Task: estimate the transition-state theory on optB88-vdW//r2SCAN+rVV10 result for the reaction O-H* + HfCp2Cl2 → O-Hf(C5H5)Cl2* + CpH (HfCp2Cl2 = dichlorobis(cyclopentadienyl)hafnium) on amorphous SiO2 surface with an OH density of 4.1 nm⁻² (1.45 nm² supercell, gas pressure 10 Pa) (remark: r2SCAN+rVV10 missed its lab check on sticking probabilities; a higher saddle may lie on the way; one patch of a glass that a learned potential made; the adsorbed and transition states count from slightly different forms of the surface; the slab has a lower form; with estimated vibrations).
Answer: log10 k_fwd (k_fwd in s⁻¹, adsorbed reactant) at 250 °C -1.6